First-principles data

formula, space group, functional, enthalpy of formation [eV/atom]
orthorhombic Ga2In2ScN5, "Imm2, No. 44", PBEsol, -0.52